Within r²SCAN+rVV10, the (021) facet of Sr₂ZnP₂ [Cmc2₁, orthorhombic] (remark: may be polar) is found to have a surface energy of 0.9 J/m². Within r²SCAN, NpZnGe₂ [P4/mmm, tetragonal] is found to have a V/N of 19 Å³/atom. Within a fit to the RPA's screening (on r²SCAN's bands), Rb₂AgNbSe₄ [Fddd, orthorhombic] is found to have a screening parameter μ of 1.17 Å⁻¹. Mn₂RuGe₅ [P4̄n2, tetragonal] was studied in r²SCAN, where its bulk modulus equals 97 GPa. Within HSE06, as a correction to r²SCAN, the (011̄2) facet of MgCN₂ [R3̄m, rhombohedral] is found to have an ionization energy (HSE06) of 6.16 eV and an E_vac − EC (HSE06) of 1.00 eV. Within r²SCAN, the (100) facet of Dy₄SnTe₃ [I4/mmm, tetragonal] (remark: on (100), N next to Dy, H to Dy and Sn) is found to have a dissociation barrier of adsorbed NH₃ (r2SCAN) of 1.23 eV, an Ea(NH₃(g) dissociative adsorption, r2SCAN) of 0.17 eV and an energy of the NH₃ dissociation transition state with the r2SCAN functional of 0.172 eV. ordered Hf₀.₂₅Ti₀.₇₅O₂ [P1̄, triclinic] was studied in r²SCAN+rVV10, where its shear modulus equals 87 GPa and its Young modulus equals 224 GPa. BiCdO3 [R3] was studied in r²SCAN+rVV10, where its magnetization M equals 0.0 μB per atom. Within r²SCAN, MnNi₂ [I4₁/amd, tetragonal] (remark: the magnetic order is undecided) is found to have a largest site-resolved magnetic moment of 3.56 Bohr magnetons, a saturation magnetization of 1.65 T, a modulus of the electron spin polarization P(EF) of 35 % and a magnetic energy difference ΔE = E_other − EFM (lowest-energy other order) of 2 meV per magnetic atom. NaCuTe [P4/nmm] was studied in HSE06, where its theoretical direct gap Eg^dir equals 1.74 eV and its theoretical Eg^SOC equals 1.52 eV. Within r²SCAN+rVV10, FeCo₈ [I4/mmm, tetragonal] is found to have a bulk modulus of 210 GPa. GaTiTaO6 [P42nm] was studied in evGW0, where its theoretical bandgap energy equals 4.1 eV.